## Pu3Rb2AsO12 (P1)
r²SCAN results
electron effective mass along a direction 10° from [1−10]: 3.2 m0
effective mass of electrons at an angle of 16° to the crystallographic c axis: 11 m0
electron effective mass along a direction 18° from [11−1]: 20 m0

## K3Ge(OH)S3·H2O (P-1)
r²SCAN results
effective mass of electrons at an angle of 3° to the crystallographic c axis: 0.41 m0
effective mass of electrons at an angle of 5° to the crystallographic b axis: 0.47 m0
me* at 5° from the (100) plane normal: 0.58 m0

## C8H22N2O7 (P21)
r2SCAN+rVV10 results
effective mass of electrons along the crystallographic a axis: 6.2 m0
electron effective mass perpendicular to the ab plane: 24 m0
electron mass parallel to the b-axis: 49 m0

## V2CsP5O16 (Pc)
r2SCAN+U results
electron mass parallel to the b-axis: 26 m0
effective mass of electrons along the crystallographic a axis: 31 m0

## In2K2Sb2O (C2/m)
r2SCAN+rVV10 results
electron mass parallel to the b-axis: 0.13 m0
electron effective mass me* at 22° from the (001) normal: 0.37 m0
effective mass of electrons in the [10−1] direction: 0.91 m0

## ZrTlNaCl6 (P-31c)
r2SCAN+rVV10 results
me* in the ab plane: 2.0 m0
me* along c: 1.5 m0

## Ag2KF3 (Cmc21)
r²SCAN results
effective mass of electrons along the crystallographic a axis: 0.45 m0
me* along c: 0.61 m0
electron mass parallel to the b-axis: 0.70 m0

## Al2InSb3 (Cc)
r2SCAN+rVV10 results
me* at 9° from the (100) plane normal: 0.18 m0
electron mass parallel to the b-axis: 0.21 m0
effective mass of electrons at an angle of 9° to the crystallographic c axis: 0.28 m0

## GaSrAsO (P63mc)
r²SCAN results
me* in the ab plane: 0.095 m0
me* along c: 1.3 m0

## GaNaBr2 (P4/mmm)
r2SCAN+rVV10 results
me* in the ab plane: 0.22 m0
me* along c: 0.89 m0

## ZrVP3O12 (R3c)
r²SCAN results
me* in the ab plane: 5.6 m0
me* along c: 4.8 m0

## NpGa2PbCl8 (P2/m)
r2SCAN+rVV10 results
effective mass of electrons in the [101] direction: 25 m0